Calculated properties

## paratellurite (tellurium(IV) oxide), Mo substituting for Te (Mo_Te)
r²SCAN with HSE06 band edges results
zero-phonon line (ZPL) for electron capture at q = +1: 2.15 eV
Franck-Condon shift d_FC for capture of an electron by a center of charge +1: 0.97 eV
luminescence band width at 300 K for capture of an electron by the defect with charge +1: 0.58 eV

## 2H-tungsten(IV) selenide, Re substituting for W (Re_W)
DFT-HSE06 results
zero-phonon line (ZPL) for hole capture at q = 0: 1.02 eV
relaxation energy E_rel (hole capture, initial charge 0): 0.27 eV
⟨ħω⟩ (h⁺ capture, initial q = 0): 17 meV
lower bound on the Huang–Rhys factor S for hole capture in charge state 0: 15.9
classical barrier ΔE_b for non-radiative hole capture in the 0 charge state: 0.52 eV
E_em (radiative h⁺ capture, initial charge 0): 0.75 eV

## HfO2 (P42/nmc), Al on Hf's site
r²SCAN with HSE06 band edges results
remark: this method missed its lab check on levels
zero-phonon line (ZPL) for electron capture at q = 0: 5.42 eV
Franck-Condon shift d_FC for capture of an electron by a center of charge 0: 1.90 eV
mean phonon energy of the q → q − 1 electron-capture transition with q = 0: 49 meV
lower-bound estimate of the Huang–Rhys parameter S for electron trapping in charge state 0: 38.3
classical electron capture barrier for charge state 0: 1.64 eV
luminescence band width at 300 K for capture of an electron by the defect with charge 0: 0.84 eV

## 4H-carborundum, Ag interstitial (Agᵢ)
r²SCAN with HSE06 band edges results
remark: a lower state may be missing
zero-phonon line (ZPL) for electron capture at q = +2: 2.56 eV
Franck-Condon shift d_FC for capture of an electron by a center of charge +2: 0.48 eV
mean phonon energy of the q → q − 1 electron-capture transition with q = +2: 58 meV
lower-bound estimate of the Huang–Rhys parameter S for electron trapping in charge state +2: 8.3
classical electron capture barrier for charge state +2: 2.23 eV
luminescence band width at 300 K for capture of an electron by the defect with charge +2: 0.44 eV

## ZnInGaO4 (R3m), As on O's site, on the 3a site with 1 Ga + 3 Zn neighbours at a mean 1.98 Å
DFT-HSE06 results
remark: not checked against measurements
zero-phonon line (ZPL) for hole capture at q = -1: 2.52 eV
relaxation energy E_rel (hole capture, initial charge -1): 0.70 eV
⟨ħω⟩ (h⁺ capture, initial q = -1): 52 meV
lower bound on the Huang–Rhys factor S for hole capture in charge state -1: 13.6
classical barrier ΔE_b for non-radiative hole capture in the -1 charge state: 1.18 eV
E_em (radiative h⁺ capture, initial charge -1): 1.82 eV

## 3C-gallium monophosphide, C interstitial (Cᵢ)
DFT-HSE06 results
remark: a lower state may be missing; this method missed its lab check on levels
zero-phonon line (ZPL) for electron capture at q = +1: 1.30 eV
Franck-Condon shift d_FC for capture of an electron by a center of charge +1: 0.17 eV
mean phonon energy of the q → q − 1 electron-capture transition with q = +1: 42 meV
classical electron capture barrier for charge state +1: 1.94 eV
emission maximum assuming radiative electron capture by a center of charge +1: 1.13 eV
luminescence band width at 300 K for capture of an electron by the defect with charge +1: 0.24 eV

## cubic scandium(III) oxide (Ia3̄, cubic), Cu interstitial (Cuᵢ)
r²SCAN with HSE06 band edges results
remark: a lower state may be missing
zero-phonon line (ZPL) for electron capture at q = +2: 3.91 eV
Franck-Condon shift d_FC for capture of an electron by a center of charge +2: 1.06 eV
mean phonon energy of the q → q − 1 electron-capture transition with q = +2: 64 meV
lower-bound estimate of the Huang–Rhys parameter S for electron trapping in charge state +2: 16.7
classical electron capture barrier for charge state +2: 1.91 eV
luminescence band width at 300 K for capture of an electron by the defect with charge +2: 0.67 eV

## bixbyite indium sesquioxide, F interstitial (Fᵢ)
DD-RSH-CAM results
remark: a lower state may be missing; this method missed its lab check on levels
zero-phonon line (ZPL) for electron capture at q = 0: 1.72 eV
Franck-Condon shift d_FC for capture of an electron by a center of charge 0: 1.68 eV
mean phonon energy of the q → q − 1 electron-capture transition with q = 0: 44 meV
lower-bound estimate of the Huang–Rhys parameter S for electron trapping in charge state 0: 38.2
classical electron capture barrier for charge state 0: 0.00 eV